Computed values

1. 4H-silicon carbide, F_i-O_C, 4H polytype, charge 0, Cs symmetry, atom: the defect's O, with 2 Si as neighbours: DFT-r2SCAN (remark: may depend on the cell's size and k-points) Si-O-Si angle 152 deg